DFT results

Al₅W (#182), Cr_{W} defect, 1 of 6 replaced
functional: MS0
DOS within ~0.4 eV of EF: 0.196 states/eV per atom